Computed values

Within vdW-DF2, the Fr2RbLuF6 (110) surface (space group Fm-3m, No. 225) (13.6 Å slab) (remark: doubtful: it includes the strain energy of another functional's geometry) is found to have a surface formation energy of 0.35 J/m2.

the Na5InO4 (010) surface (space group Pmmn, No. 59) (3.8 Å slab) was studied in r2SCAN+D4, where its surface formation energy equals 0.90 J/m2.

Within PET-MAD-S 1.6 (machine-learned potential), the (100) surface of TlAuI6 (space group C2/m) (7.2 Å film) is found to have a surface formation energy of 0.17 J/m2.

The (100) surface of CoPtCu2 (space group I-4m2) (3.7 Å film) was studied in DFT (r2SCAN) (remark: doubtful: the reference from which the result counts may be unsound), where its surface formation energy equals 1.76 J/m2.

The (100) surface of Ti4Co (space group I4/m) (10.5 Å film) was studied in BLYP (remark: doubtful: it includes the strain energy of another functional's geometry), where its surface formation energy equals 1.51 J/m2.

the Ag3Cu4 (010) surface (space group Cm, No. 8) (5.5 Å slab) was studied in hybrid DFT (HSE06) (remark: doubtful: it includes the strain energy of another functional's geometry), where its surface formation energy equals 1.15 J/m2.

The (010) surface of Sn3Si6C (space group Imm2) (3.9 Å film) was studied in r2SCAN+D3(BJ), where its surface formation energy equals 0.96 J/m2.

Within rev-vdW-DF2, the (110) surface of Mg3ZnAl (space group C2/m) (8.3 Å film) (remark: doubtful: it includes the strain energy of another functional's geometry) is found to have a surface formation energy of 0.81 J/m2.

Within PET-OMAD-S (machine-learned potential), the CuGe2As3 (010) surface (space group Cc, No. 9) (5.9 Å slab) is found to have a surface formation energy of 0.62 J/m2.

Within r2SCAN+SOC, the (11-20) surface of TaMo2CN2 (space group P-6m2) (7.2 Å film) (remark: doubtful: it includes the strain energy of another functional's geometry) is found to have a surface formation energy of 3.08 J/m2.

Within hybrid DFT (HSE06), the CaY2Au2CuIn3 (110) surface (space group Amm2, No. 38) (5.4 Å slab) (remark: doubtful: it includes the strain energy of another functional's geometry) is found to have a surface formation energy of 1.13 J/m2.

Within DFT (r2SCAN), the Pt4NiCu4 (001) surface (space group I4/mmm, No. 139) (3.7 Å slab) (remark: doubtful) is found to have a surface formation energy of 1.95 J/m2.